Within r²SCAN, orthorhombic O7P2PbPd [Pnma] is found to have a nearest neighbours (P–O) of 1.48 Å, a nearest neighbours (Pd–O) of 2.02 Å and a nearest neighbours (Pb–O) of 2.49 Å.

rhombohedral CrMgO12P3Ti [R3c] was studied in r²SCAN+U, where its nearest neighbours (P–O) equals 1.50 Å, its nearest neighbours (Ti–O) equals 1.87 Å, its nearest neighbours (Cr–O) equals 1.92 Å and its nearest neighbours (Mg–O) equals 2.13 Å.

tetragonal AgMgScZr [P4mm] was studied in r²SCAN, where its nearest neighbours (Mg–Ag) equals 2.90 Å, its nearest neighbours (Sc–Ag) equals 3.01 Å and its nearest neighbours (Sc–Zr) equals 3.16 Å.

orthorhombic Al9Co4Ti11 [Cmmm] was studied in r²SCAN, where its nearest neighbours (Ti–Co) equals 2.45 Å, its nearest neighbours (Co–Al) equals 2.61 Å and its nearest neighbours (Ti–Al) equals 2.74 Å.

tetragonal vanadium oxyphosphate [P4_2/mbc] was studied in r²SCAN, where its nearest neighbours (P–O) equals 1.53 Å and its nearest neighbours (V–O) equals 1.56 Å.

Within r²SCAN, tetragonal Bi2Hf3Pt4Sb2 [I-42m] is found to have a nearest neighbours (Pt–Sb) of 2.69 Å, a nearest neighbours (Hf–Pt) of 2.70 Å and a nearest neighbours (Pt–Bi) of 2.85 Å.

hexagonal sodium tricyanomelaminate trihydrate [P-62c] was studied in r²SCAN+rVV10, where its nearest neighbours (O–H) equals 0.97 Å, its nearest neighbours (C–N) equals 1.17 Å and its nearest neighbours (Na–N) equals 2.39 Å.

Within r²SCAN, rhombohedral InLi8O6 [R-3] is found to have a nearest neighbours (Li–O) of 1.87 Å and a nearest neighbours (In–O) of 2.17 Å.

V4CrMn3 [P4/mmm] was studied in r²SCAN, where its nearest neighbours (V–Cr) equals 2.55 Å and its nearest neighbours (V–Mn) equals 2.55 Å.

tetragonal Ag2Au9Ga [P4/mmm] was studied in r²SCAN, where its nearest neighbours (Au–Au) equals 2.87 Å, its nearest neighbours (Au–Ga) equals 2.87 Å and its nearest neighbours (Ag–Au) equals 2.90 Å.

Within r²SCAN, tetragonal CrGa2Ti5 [P-4m2] is found to have a nearest neighbours (Ti–Ti) of 2.49 Å, a nearest neighbours (Ti–Cr) of 2.52 Å and a nearest neighbours (Ti–Ga) of 2.79 Å.

Within r²SCAN+rVV10, orthorhombic CaSb5Y4 [Immm] is found to have a nearest neighbours (Y–Sb) of 3.06 Å and a nearest neighbours (Ca–Sb) of 3.10 Å.

rhombohedral Fe17H3Sm2 [R-3m] was studied in r²SCAN, where its nearest neighbours (Fe–H) equals 1.85 Å, its nearest neighbours (Fe–Fe) equals 2.40 Å and its nearest neighbours (Sm–H) equals 2.50 Å.

monoclinic Cu2K2Te4U [C2/m] was studied in r²SCAN+rVV10, where its nearest neighbours (Cu–Te) equals 2.62 Å, its nearest neighbours (U–Te) equals 3.05 Å and its nearest neighbours (K–Te) equals 3.47 Å.

Within r²SCAN, tetragonal BiFLa2N [I-4m2] is found to have a nearest neighbours (La–F) of 2.41 Å, a nearest neighbours (La–N) of 2.41 Å and a nearest neighbours (La–Bi) of 3.70 Å.

Within r²SCAN+rVV10, orthorhombic Bi2Pu [Cmcm] is found to have a nearest neighbours (Bi–Bi) of 3.22 Å and a nearest neighbours (Pu–Bi) of 3.26 Å.